Task: estimate the transition-state theory on ωB97M-V//r²SCAN+rVV10 result for the reaction O-Co(C5H5)* + HCOOH → O-Co(O2CH)* + CpH (co-reactant's ligand exchange; following O-H* + CoCp2 → O-Co(C5H5)* + CpH; the grafted Co is bonded to one O and one OH of the surface) on low-cristobalite SiO2(101) with 4.9 single silanol groups per square nanometre (lateral cell area of 1.63 nm²) (remark: r2SCAN+rVV10 missed its lab check on barriers; a lower path may exist; a spin crossing wasn't calculated; its electronic state is in doubt; the reference surface isn't in its lowest form).
Answer: log10 of the rate constant of crossing the barrier in s⁻¹ (from the adsorbed state, 300 °C) 8.5 and log10 of the rate constant of crossing the barrier in s⁻¹ (from the adsorbed state, 400 °C) 9.2

Q: What does LAK on r²SCAN geometries give for an O atom (bonded to 3 In and 1 Zn; 3.63 Å from the defect) at an O vacancy with one H 3.4 Å away (charge -1; as H on metal; the missing O was bonded to 1 In, 1 Ga and 2 Zn; the metals nearest to the vacant site are In at 1.4 Å, In at 2.1 Å, In at 2.1 Å, Zn at 3.0 Å and Ga at 3.4 Å) in amorphous phase of In-Ga-Zn-O with 4:2:3 cation stoichiometry (remark: such values missed their lab check; a learned potential made the glass; metals trap two of the electrons, and in HSE06 such forms are almost never as stable as charge +1)?
A: The quadrupole coupling C_Q of ¹⁷O is -2.19 MHz.

Task: estimate the r²SCAN result for an O atom (bonded to 1 Ga and 3 Zn; to 3 Zn without the defect; 3.78 Å from the defect) at interstitial H (charge -1; as a hydroxyl; nearest metals Zn at 2.4 Å, Zn at 2.5 Å, Zn at 2.6 Å, Zn at 2.6 Å and Zn at 2.8 Å) in amorphous Ga-Zn-O with Ga:Zn = 1:5 (remark: such values missed their lab check; a learned potential made the glass; it may ionize in a larger cell; metals trap two of the electrons, and in HSE06 such forms are almost never as stable as charge +1; includes a lasting rearrangement of the glass).
Answer: quadrupole coupling C_Q of ¹⁷O -2.53 MHz and field-gradient asymmetry η 0.60

Task: estimate the HISS result for the (Vac_Ga + Zn_Ga) complex in GaN (total magnetic moment 1 μB for q = +1 and 0 μB for q = 0) (remark: the same atoms are lower as another defect; such barriers missed their lab check, and real ones can be far lower).
Answer: classical capture barrier from the configuration-coordinate curves (electron capture at charge +1) 1.01 eV, Marcus capture barrier (electron capture at charge +1) 1.04 eV and Marcus capture barrier (hole capture at charge 0) 0.22 eV

Task: estimate the LAK ΔSCF on r²SCAN geometries result for an O atom (bonded to 2 Al at 1.72 to 1.88 Å and 1 Y at 2.17 Å; bonded to the added Y; 3.4 Å into the amorphous Al2O3 from the electrode's outer plane) at Y on Al's site (2.4 Å into the amorphous Al2O3 from the electrode's outer plane) in a stack of Mo(110)/a-Al2O3/Mo(110) stack with 6.2 extra O atoms per nm² (remark: atoms' shifts narrowly missed their lab check; one small model of the interface; the stack has a lower, rebuilt form; the shift's zero is unsure by a few tenths of an eV).
Answer: core-level O 1s binding-energy shift (relative to the mean line 3 to 5.5 Å from the metal in the amorphous Al2O3 without the defect) -1.04 eV

Task: estimate the RPBE//rev-vdW-DF2 result for H2O* decomposition to OH* + H* over Ir(111) in the presence of coadsorbed ethylcyclopentadienyl (EtCp) at 1.9 nm⁻² (lateral cell area: 1.61 nm²).
Answer: activation barrier from the adsorbed reactant 1.00 eV, reverse activation barrier from the separately adsorbed products 0.86 eV and energy of the transition state relative to the gas-phase reactant 1.01 eV

Task: estimate the DD-PBE0 result for a single H trapped at an O vacancy in amorphous In–Ti–O with an In:Ti cation ratio of 5:1 (EF = E_CBM, μ referenced to ½O2 and ½H2) (remark: a learned potential made the glass; not checked against measurements; single trapped electrons weren't searched, and may be lower in hybrids).
Answer: standard deviation over sites of the formation energy (charge +1) 0.32 eV

Task: estimate the r²SCAN with a full core hole result for an O atom (neighbours Zn at 2.01 Å (which has 4 O), Zn at 2.09 Å (5 O), In at 2.16 Å (6 O), In at 2.30 Å (6 O)) in amorphous phase of In-Ga-Zn-O with 2:1:3 cation stoichiometry (defect-free quenched configuration #1, spectral broadening 1 eV, measured ZnO peak used as the energy calibration standard) (remark: such values missed their lab check; a learned potential made the glass).
Answer: onset of the O K-edge absorption (where the cross-section reaches 0.25 Mb) 531.81 eV, centroid of the O K-edge absorption (over 528 to 548 eV) 537.91 eV, peak energy of the O K-edge absorption (1st of 2 peaks) 534.0 eV and peak energy of the O K-edge absorption (2nd of 2 peaks) 537.6 eV

Task: estimate the PBEsol on HSE06 geometries result for the (Sc_Hf + Al_Hf) complex in m-HfO2 (charge -1, spin 1/2, about C1 symmetry, nucleus: Sc with 7 O at 2.04 to 2.76 Å, part of the defect, 2.76 Å from the atom with the most spin) (remark: not checked against measurements; this charge is never the stable one).
Answer: quadrupole coupling eQVzz/h of ⁴⁵Sc -31.5 MHz

Q: What does r²SCAN+rVV10 on rev-vdW-DF2 geometries give for an ordered monolayer of the carboxylic acid C7HF5O2 (R-COOH → RCOO* + ½ H2, R = pentafluorophenyl) on pristine (110) facet of W (2.83 molecules per square nanometre, with 1 in the computational cell) (remark: not checked against measurements)?
A: The work function of the uncoated surface is 5.03 eV.

Task: estimate the r²SCAN result for a Ga atom (bonded to 4 O; 3.63 Å from the defect) at interstitial H (charge -1; as H on metal; nearest metals Zn at 1.7 Å, In at 2.0 Å, In at 2.8 Å, Zn at 3.1 Å and Ga at 3.4 Å) in amorphous phase of In-Ga-Zn-O with 1:1:2 cation stoichiometry (remark: such values missed their lab check; a learned potential made the glass; usually not the lowest form at this charge).
Answer: quadrupole coupling C_Q of ⁷¹Ga 17.3 MHz and field-gradient asymmetry η 0.34

Task: estimate the result of a mean-field microkinetic model on rev-vdW-DF2 (worse than guessing on published processes) for thermal ALD of NiSi on Ni/Si-terminated NiSi(111) from Ni(dmap)2, then SiH3N(CH3)2 (doses: 10 Pa for 2 s then 100 Pa for 10 s, with 5 s purges, dmap: 1-dimethylamino-2-propoxide) (remark: this model missed its lab check; the precursor already loosens a ligand as it lands; the model has no sink for the precursor's carbon, so any that stays limits growth; saturation is unsure, as dense layers rebuild the surface; no growth of NiSi, with solid SiO2 favoured; that may be false, as this functional puts deposition too far uphill).
Answer: net Si growth per cycle (300 °C) 0.00 atoms/nm², net Ni growth per cycle (400 °C) 0.00 atoms/nm² and net Si growth per cycle (400 °C) 0.00 atoms/nm²

Task: estimate the PBEsol on r²SCAN geometries result for interstitial F (4.1 Å into the electrode from the electrode's outer plane; nearest its centre are F at 0.0 Å, Al at 1.9 Å and Ti at 2.1 Å) in a stack of metal-insulator-metal stack (monoclinic HfO2(001), Ti3AlC(001) electrodes) (remark: atoms' shifts narrowly missed their lab check; one small model of the interface; the stack's own moments are left out).
Answer: initial-state Ti 2p binding-energy shift caused by the defect (mean over 4 atoms 3.5 Å from the defect's centre) -0.01 eV and initial-state Ti 2p binding-energy shift caused by the defect (mean over 2 atoms 3.7 Å from the defect's centre) 0.04 eV

Task: estimate the PBEsol on rescaled r²SCAN geometries result for one additional F atom incorporated in an amorphous Cu50Ta50 matrix (one cell, deepest site, neighbors: Ta (2.14 Å), Ta (2.15 Å), Ta (2.23 Å), Ta (2.26 Å), ZPE excluded) (remark: not checked against measurements; a learned potential made the glass).
Answer: solution energy at the most stable site (per atom, from F2 gas) -2.32 eV

Task: estimate the HSE result for the (Vac_O + Ge_Zr) complex in monoclinic ZrO2 (charge +1, spin 1/2, on the O site with 3 Zr at a mean 2.09 Å, about C1 symmetry, nucleus: O with 1 Ge at 1.96 Å and 2 Zr at 2.09 to 2.11 Å, 1.96 Å from the atom with the most spin) (remark: this charge is never the stable one).
Answer: net p spin on the atom (in its PAW sphere) 0.087 electrons

Task: estimate the HSE result for O vacancy with added Cl near the amorphous HfO2/amorphous SiO2 interface (2.7 Å into the a-HfO2 from interface 1) (remark: one site in one model).
Answer: net spin moment (charge state +1) 0.00 μB, length of the Cl atom's shortest bond, to Hf (charge state +1) 2.498 Å and intrinsic atomic orbital (IAO) charge of the Cl atom (charge state +1) -0.19 e